Computed values

DFT (PBEsol) predicts that CsLaSe2 (space group R-3m, #166) has a lowest ω_opt(Γ) (< 0 if imaginary) of 52.94 1/cm, a one-third of the trace of the high-frequency dielectric tensor of 5.458, an average κL at 300 K of 1.925 W/(m·K), a κL (⊥ c, 300 K) of 2.209 W/(m·K), a phonon thermal conductivity along the c-axis at 300 K of 1.359 W/(m·K) and an isotropic average of the lattice thermal conductivity tensor at 300 K in the absence of isotopic disorder of 1.936 W/(m·K).
MS-B86bl predicts that BaMgF4 (space group Cmcm, #63) (remark: doubtful: it includes the strain energy of another functional's geometry) has an E_form of -3.6 eV atom⁻¹.